Simulation summary

compound & space group & theory & density of electronic states g(E) within roughly 0.2 eV on either side of the Fermi level [states/eV per atom] & average Fermi velocity [10⁵ m/s] \\
\hline
Hf & P6/mmm & GGA-PBE & 0.766 & 3.784 \\